Calculated properties

amorphous SiO2 with 4.1 OH per nm², dimethylbis(methylcyclopentadienyl)hafnium adsorbed on a full inhibitor layer of bis(dimethylamino)dimethylsilane (bound by SiMe2(NMe2)2 + H* → SiC4H12N* + C2H7N; 2.1 per nm²), 1.45 nm² cell by transition-state theory on ωB97M-V//r²SCAN+rVV10 (remark: not checked against measurements; one patch of a glass that a learned potential made; the slab has a lower form; with estimated vibrations) => Arrhenius parameter Ea of molecular desorption at 250 °C 0.90 eV, log10 k_des (k_des in s⁻¹) for desorption of the intact molecule at 150 °C 7.7, log10 k_des (k_des in s⁻¹) for desorption of the intact molecule at 250 °C 9.7, log10 k_des (k_des in s⁻¹) for desorption of the intact molecule at 350 °C 11.1
bare W(110), (cyclopentadienyl)tris(dimethylamido)hafnium adsorbed on a full inhibitor layer of 1,3-dimethylimidazol-2-ylidene (bound by IMe → C5H7N2* + ½ H2; 3.4 per nm²), less one molecule per cell,, 1.48 nm² cell by transition-state theory on r²SCAN+rVV10 (remark: not checked against measurements; with estimated vibrations) => Arrhenius parameter Ea of molecular desorption at 250 °C 0.90 eV, log10 of the pre-exponential factor for molecular desorption in s⁻¹ at 250 °C 19.1, log10 k_des (k_des in s⁻¹) for desorption of the intact molecule at 150 °C 8.3, log10 k_des (k_des in s⁻¹) for desorption of the intact molecule at 250 °C 10.4, log10 k_des (k_des in s⁻¹) for desorption of the intact molecule at 350 °C 11.8
a-Si3N4 surface bearing 4.3 NH2 groups and 4.3 NH groups per nm², MoO2Cl2 adsorbed on a full inhibitor layer of butylamine (bound by BuNH2 → C4H11N*; 1.7 per nm²), 1.16 nm² surface unit cell by transition-state theory on r²SCAN+rVV10 (remark: not checked against measurements; one patch of a glass that a learned potential made; the slab has a lower form; with estimated vibrations) => Arrhenius parameter Ea of molecular desorption at 400 °C 1.75 eV, log10 of the pre-exponential factor for molecular desorption in s⁻¹ at 400 °C 16.9, log10 k_des (k_des in s⁻¹) for desorption of the intact molecule at 250 °C 0.1, log10 k_des (k_des in s⁻¹) for desorption of the intact molecule at 400 °C 3.9, log10 k_des (k_des in s⁻¹) for desorption of the intact molecule at 550 °C 6.2